DFT results

r2SCAN meta-GGA predicts that an O atom (bonded to 2 In and 2 Zn; 2.95 Å from the defect) at interstitial H (charge -1; as H on metal; nearest metals In at 1.9 Å, In at 2.0 Å, In at 3.6 Å, In at 3.7 Å and In at 3.7 Å) in amorphous InGaZnO4 of low density (5.53 g/cm³) (remark: such values missed their lab check; a learned potential made the glass; usually not the lowest form at this charge) has an electric quadrupole coupling constant C_Q of the O-17 nucleus of 2.85 MHz and a quadrupolar asymmetry of 0.81.

HSE06 on r²SCAN geometries predicts that an O atom (bonded to 3 Ga; 3.64 Å from the defect) at an O vacancy (charge +2; the missing O was bonded to 3 Ga; nearest metals Ga at 2.6 Å, Ga at 2.8 Å, Ga at 2.8 Å, Ga at 3.0 Å and Ga at 3.2 Å) in a-Ga2O3 (remark: such values missed their lab check; a learned potential made the glass) has an electric quadrupole coupling constant C_Q of the O-17 nucleus of 4.81 MHz.

r²SCAN with semicore states predicts that an O atom (bonded to 2 In and 1 Ga at 1.80 to 2.19 Å) in non-crystalline In–Ga–Zn oxide with [In]:[Ga]:[Zn] = 3:1:2 (pristine, quenched model 3) (remark: such values missed their lab check; a learned potential made the glass; the sign means little, as η is near 1) has an electric quadrupole coupling constant C_Q of the O-17 nucleus of 5.24 MHz.

LAK on r²SCAN geometries gives an O atom (bonded to 2 In and 2 Zn at 1.99 to 2.19 Å) in non-crystalline In–Ga–Zn oxide with [In]:[Ga]:[Zn] = 5:1:6 (pristine, quenched model 4) (remark: such values missed their lab check; a learned potential made the glass) an electric quadrupole coupling constant C_Q of the O-17 nucleus of 2.78 MHz.

LAK on r²SCAN geometries gives an O atom (bonded to 2 In and 2 Zn; 3.28 Å from the defect) at an O vacancy holding one H (charge +1; as H on metal; the missing O was bonded to 2 In and 2 Zn; nearest metals Zn at 1.7 Å, In at 2.5 Å, In at 2.7 Å, Zn at 2.8 Å and Ga at 3.1 Å) in non-crystalline In–Ga–Zn oxide with [In]:[Ga]:[Zn] = 5:1:3 (remark: such values missed their lab check; a learned potential made the glass; includes a lasting rearrangement of the glass) an electric quadrupole coupling constant C_Q of the O-17 nucleus of 3.00 MHz.

HSE06 on r²SCAN geometries gives an O atom (bonded to 3 In and 1 Zn; 2.70 Å from the defect) at an O vacancy holding one H (charge -1; as H on metal; the missing O was bonded to 2 In and 1 Zn; nearest metals In at 1.7 Å, In at 2.1 Å, Zn at 2.1 Å, In at 3.4 Å and In at 3.5 Å) in amorphous In-Ga-Zn oxide (In:Ga:Zn = 4:2:3) (remark: such values missed their lab check; a learned potential made the glass; metals trap two of the electrons, and in HSE06 such forms are almost never as stable as charge +1) an electric quadrupole coupling constant C_Q of the O-17 nucleus of 1.76 MHz.

HSE06 on r²SCAN geometries gives an O atom (bonded to 3 Zn; 2.55 Å from the defect) at an O vacancy (charge 0; the missing O was bonded to 1 Ga and 3 Zn; nearest metals Zn at 1.5 Å, Ga at 1.7 Å, Zn at 2.0 Å, Zn at 3.1 Å and Zn at 3.2 Å) in amorphous Ga-Zn oxide (Ga:Zn = 1:2) (remark: such values missed their lab check; a learned potential made the glass) an electric quadrupole coupling constant C_Q of the O-17 nucleus of 5.35 MHz.

r²SCAN with semicore states gives an O atom (bonded to 1 Ga and 2 Zn at 1.83 to 1.96 Å) in amorphous In-Ga-Zn oxide (In:Ga:Zn = 2:1:1) (defect-free, quenched sample 7) (remark: such values missed their lab check; a learned potential made the glass) an electric quadrupole coupling constant C_Q of the O-17 nucleus of 5.34 MHz.

r2SCAN meta-GGA gives an O atom (bonded to 1 In and 3 Zn; 2.76 Å from the defect) at interstitial H (charge -1; as H on metal; nearest metals Zn at 1.6 Å, Zn at 1.8 Å, In at 2.9 Å, Zn at 3.0 Å and In at 3.3 Å) in non-crystalline In–Ga–Zn oxide with [In]:[Ga]:[Zn] = 1:1:4 (remark: such values missed their lab check; a learned potential made the glass; usually not the lowest form at this charge) an electric quadrupole coupling constant C_Q of the O-17 nucleus of -2.30 MHz and a quadrupolar asymmetry of 0.38.

LAK on r²SCAN geometries predicts that an O atom (bonded to 2 In and 2 Zn; 2.99 Å from the defect) at interstitial H (charge -1; as a hydroxyl; nearest metals In at 2.6 Å, Zn at 2.7 Å, In at 2.7 Å, In at 2.7 Å and Zn at 2.8 Å) in amorphous In-Zn oxide (In:Zn = 2:1) (remark: such values missed their lab check; a learned potential made the glass; it may ionize in a larger cell; metals trap two of the electrons, and in HSE06 such forms are almost never as stable as charge +1) has an electric quadrupole coupling constant C_Q of the O-17 nucleus of -1.80 MHz.

r2SCAN meta-GGA predicts that an O atom (bonded to 1 In, 1 Ga and 1 Zn; 3.16 Å from the defect) at interstitial H (charge -1; as H on metal; nearest metals Ga at 1.6 Å, Ga at 2.5 Å, Zn at 2.8 Å, Zn at 2.9 Å and Zn at 3.4 Å) in non-crystalline In–Ga–Zn oxide with [In]:[Ga]:[Zn] = 1:3:2 (remark: such values missed their lab check; a learned potential made the glass; usually not the lowest form at this charge; includes a lasting rearrangement of the glass) has an electric quadrupole coupling constant C_Q of the O-17 nucleus of 5.76 MHz and a quadrupolar asymmetry of 0.34.

r2SCAN meta-GGA predicts that an O atom (bonded to 3 Ga; 3.75 Å from the defect) at interstitial H (charge +1; as a hydroxyl; nearest metals Ga at 2.5 Å, Zn at 2.6 Å, Ga at 2.8 Å, Ga at 3.4 Å and Zn at 3.5 Å) in amorphous Ga-Zn oxide (Ga:Zn = 5:1) (remark: such values missed their lab check; a learned potential made the glass; includes a lasting rearrangement of the glass) has an electric quadrupole coupling constant C_Q of the O-17 nucleus of 5.28 MHz and a quadrupolar asymmetry of 0.43.